tetragonal Zn2Pd9Sc (P4/mmm)
functional: r2SCAN meta-GGA
spectral reflectance R(λ) at 450 nm: 65 %
spectral reflectance R(λ) at 550 nm: 62 %
spectral reflectance R(λ) at 633 nm: 52 %
spectral reflectance R(λ) at 650 nm: 52 %

Y2Ru3Ga (P63/mmc)
functional: r2SCAN meta-GGA
spectral reflectance R(λ) at 450 nm: 56 %
spectral reflectance R(λ) at 550 nm: 60 %
spectral reflectance R(λ) at 633 nm: 58 %
spectral reflectance R(λ) at 650 nm: 59 %

HgCd4O5 (I4/m)
functional: r2SCAN meta-GGA
spectral reflectance R(λ) at 450 nm: 23 %
spectral reflectance R(λ) at 550 nm: 23 %
spectral reflectance R(λ) at 633 nm: 24 %
spectral reflectance R(λ) at 650 nm: 24 %

V2MoAl (P4/mmm)
functional: r2SCAN meta-GGA
spectral reflectance R(λ) at 450 nm: 58 %
spectral reflectance R(λ) at 550 nm: 58 %
spectral reflectance R(λ) at 633 nm: 55 %
spectral reflectance R(λ) at 650 nm: 55 %

orthorhombic Au4AgCu (Cmmm)
functional: r2SCAN meta-GGA
spectral reflectance R(λ) at 450 nm: 54 %
spectral reflectance R(λ) at 550 nm: 65 %
spectral reflectance R(λ) at 633 nm: 78 %
spectral reflectance R(λ) at 650 nm: 81 %

Sr2RhPdBi4 (Amm2)
functional: r2SCAN+rVV10
spectral reflectance R(λ) at 450 nm: 41 %
spectral reflectance R(λ) at 550 nm: 46 %
spectral reflectance R(λ) at 633 nm: 52 %
spectral reflectance R(λ) at 650 nm: 53 %

Mg2In3Ga (Pmm2)
functional: r2SCAN meta-GGA
spectral reflectance R(λ) at 450 nm: 81 %
spectral reflectance R(λ) at 550 nm: 84 %
spectral reflectance R(λ) at 633 nm: 87 %
spectral reflectance R(λ) at 650 nm: 87 %

HfCuSiAs (P4/nmm)
functional: r2SCAN meta-GGA
spectral reflectance R(λ) at 450 nm: 44 %
spectral reflectance R(λ) at 550 nm: 49 %
spectral reflectance R(λ) at 633 nm: 44 %
spectral reflectance R(λ) at 650 nm: 44 %

orthorhombic PtTi (Cmcm)
functional: r2SCAN meta-GGA
spectral reflectance R(λ) at 450 nm: 50 %
spectral reflectance R(λ) at 550 nm: 51 %
spectral reflectance R(λ) at 633 nm: 57 %
spectral reflectance R(λ) at 650 nm: 58 %

Zr5Sb3N (P63/mcm)
functional: r2SCAN meta-GGA
spectral reflectance R(λ) at 450 nm: 49 %
spectral reflectance R(λ) at 550 nm: 49 %
spectral reflectance R(λ) at 633 nm: 54 %
spectral reflectance R(λ) at 650 nm: 55 %

hexagonal Ga11Zn (P6/mmm)
functional: r2SCAN meta-GGA
spectral reflectance R(λ) at 450 nm: 94 %
spectral reflectance R(λ) at 550 nm: 94 %
spectral reflectance R(λ) at 633 nm: 94 %
spectral reflectance R(λ) at 650 nm: 94 %

ScCo2Ge2 (I4/mmm)
functional: r2SCAN meta-GGA
spectral reflectance R(λ) at 450 nm: 44 %
spectral reflectance R(λ) at 550 nm: 40 %
spectral reflectance R(λ) at 633 nm: 46 %
spectral reflectance R(λ) at 650 nm: 46 %

monoclinic GaPd8Sb2 (C2/m)
functional: r2SCAN meta-GGA
spectral reflectance R(λ) at 450 nm: 50 %
spectral reflectance R(λ) at 550 nm: 57 %
spectral reflectance R(λ) at 633 nm: 60 %
spectral reflectance R(λ) at 650 nm: 60 %

Ti2MoCu (P4/mmm)
functional: r2SCAN meta-GGA
spectral reflectance R(λ) at 450 nm: 58 %
spectral reflectance R(λ) at 550 nm: 57 %
spectral reflectance R(λ) at 633 nm: 56 %
spectral reflectance R(λ) at 650 nm: 56 %

MgZr6Zn (Pm-3)
functional: r2SCAN meta-GGA
spectral reflectance R(λ) at 450 nm: 65 %
spectral reflectance R(λ) at 550 nm: 62 %
spectral reflectance R(λ) at 633 nm: 66 %
spectral reflectance R(λ) at 650 nm: 67 %

orthorhombic IrErSi (Pnma)
functional: r2SCAN meta-GGA
spectral reflectance R(λ) at 450 nm: 42 %
spectral reflectance R(λ) at 550 nm: 41 %
spectral reflectance R(λ) at 633 nm: 41 %
spectral reflectance R(λ) at 650 nm: 42 %